Calculated properties

Y2InCu [P4/mmm] by TPSS (remark: doubtful: it includes the strain energy of another functional's geometry) => E_mix (ref. YCu and YIn, both Pm-3m) 61.73 meV atom⁻¹